First-principles data

[r²SCAN] monoclinic strontium manganese oxide SrMn2O4 (C2/c, no. 15), neutral Sr vacancy (VSr), 28-atom simulation cell: total spin magnetic moment of the cell = 0.000 μB, highest spin moment of any atom = 3.095 μB
[LDA] α-Si3N4, substitutional S on the N site (SN) (site 1 of 4), 1-in-16 replacement (remark: doubtful): total spin magnetic moment of the cell = 0.033 μB, highest spin moment of any atom = 0.002 μB
[GGA-PBEsol] wurtzite AlN (P6_3mc, no. 186), substitutional Sn on the Al site (SnAl), 1-in-18 replacement: total spin magnetic moment of the cell = 0.926 μB, highest spin moment of any atom = 0.173 μB
[LDA] trigonal ordered Si0.5Ge0.5 (P3m1, no. 156), substitutional Sb on the Si site (SbSi) (site 2 of 6), 1-in-18 replacement (remark: doubtful): total spin magnetic moment of the cell = 0.000 μB, highest spin moment of any atom = 0.000 μB
[PBE+D3(BJ)] trigonal Ga5AlN3P3 (P3m1, no. 156), neutral Ga vacancy (VGa) (site 5 of 5), 48-atom simulation cell (remark: doubtful): total spin magnetic moment of the cell = 0.000 μB, highest spin moment of any atom = 0.000 μB
[LAK] PbSi2N4 (I-42d), In substituting for Pb, 1 in 4 (remark: doubtful): total spin magnetic moment of the cell = 0.001 μB, highest spin moment of any atom = 0.000 μB
[GGA-PBE] rhombohedral lithium bismuth oxide LiBiO3 (R-3c, no. 167), substitutional N on the O site (NO), N doping level: 8.33%: total spin magnetic moment of the cell = 1 μB, highest spin moment of any atom = 0.652 μB
[r²SCAN+rVV10] monoclinic lanthanum yttrium niobium oxide LaYNb2O8 (C2, no. 5), substitutional Mo on the Nb site (MoNb) (site 2 of 2), 1-in-4 replacement: total spin magnetic moment of the cell = 1 μB, highest spin moment of any atom = 0.768 μB
[GGA-PBE] monoclinic ordered Sn0.5Ge1.5SiN4 (Pm, no. 6), neutral Ge vacancy (VGe) (site 2 of 3), 28-atom simulation cell (remark: doubtful: the moment doesn't fit the electron count, so bands are partly filled on this k-mesh): total spin magnetic moment of the cell = 2.913 μB, highest spin moment of any atom = 0.628 μB
[r²SCAN] trigonal La2O2Se (P-3m1, no. 164), substitutional Eu on the La site (EuLa), 1-in-12 replacement: total spin magnetic moment of the cell = 6.005 μB, highest spin moment of any atom = 6.094 μB
[GGA-PBEsol] cuprite Cu2O, substitutional Mn on the Cu site (MnCu), 1-in-16 replacement: total spin magnetic moment of the cell = 4.031 μB, highest spin moment of any atom = 3.763 μB
[PBE+D3(BJ)] Ag4SSe (Amm2), Sb substituting for S, 1 in 4 (remark: doubtful): total spin magnetic moment of the cell = 0.086 μB, highest spin moment of any atom = 0.028 μB
[r²SCAN+rVV10] trigonal ordered W0.5Mo0.5SeTe (P3m1, no. 156), substitutional Bi on the Se site (BiSe) (site 1 of 4), 1-in-16 replacement (remark: doubtful: the moment doesn't fit the electron count, so bands are partly filled on this k-mesh): total spin magnetic moment of the cell = 0.626 μB, highest spin moment of any atom = 0.145 μB
[r²SCAN] monoclinic ordered GeS0.5Se1.5 (C2, no. 5), substitutional As on the Se site (AsSe) (site 1 of 2), As doping level: 4.17%: total spin magnetic moment of the cell = 1 μB, highest spin moment of any atom = 0.345 μB
[PW91] HfNBr, neutral Hf vacancy (VHf) in a sheet, 24-atom simulation cell (remark: doubtful: the moment doesn't fit the electron count, so bands are partly filled on this k-mesh): total spin magnetic moment of the cell = 1.775 μB, highest spin moment of any atom = 0.479 μB
[PBEsol+U] rhombohedral Zn2HfGeO6 (R3, no. 146), substitutional vanadium on the Ge site, 1-in-4 replacement: total spin magnetic moment of the cell = 1 μB, highest spin moment of any atom = 1.064 μB